When SrNi2TeO6 (R3) is calculated with r²SCAN+U, the per-atom electron population of the occupied O(2p) states is 5.1 and the band center ε_2p − E_VBM of occupied O states is -2.60 eV.

We ran r2SCAN meta-GGA on KMnOsO6 (P312) and found that its atomic volume is 15 Å³/atom.